Simulation summary

With DFT-PBEsol, we obtain for Pb2GeSi3C6 in P31m, no. 157 a static permittivity of 13.